Simulation summary

compound	symmetry	case	method	remark	calculated band gap [eV]	experiment
MnCo7	P4/mmm	-2% biaxial strain in the (110) plane	PBE	-	0.00	-
Pb2HfSnO6	Pmm2	+3.6% (001) biaxial strain	HSE06@PBE	-	3.41	-
hexagonal BN	-	ε_[1-100] = -1.6%, uniaxial	SCAN	doubtful: the k-points may have missed a band edge, or a crossing of bands	4.04	unstrained BN (hexagonal, P63/mmc): band gap = 6.4 eV (approximate)
ordered AlP0.5As0.5	P3m1	-	HSE06@PBE	-	2.40	-
ZrRuSi4	Amm2	-	r²SCAN	-	0.00	-
Zr2CN	C2/m	-	r²SCAN	-	0.00	-
Ga3PSb2	Imm2	lattice parameters set to Ga3PAs2 values	HSEsol	-	0.81	-
Si2GeO6	C222	-2.4% (001) biaxial strain	PBE0@PBE	-	7.31	-